Calculated properties

C4H10N4O2 in P-1, at p = 4 GPa
functional: r²SCAN+D3(BJ)
remark: doubtful: the cell isn't fully relaxed
calculated lowest direct band-gap energy E_dir: 5.388 eV

TiGeO4 in I-4
functional: HSE06 hybrid DFT
calculated lowest direct band-gap energy E_dir: 6.339 eV
Hill-averaged shear modulus GH: 13.82 GPa
E_Hill: 30.86 GPa
C11: 42.63 GPa
C12: -16.83 GPa
C13: 7.97 GPa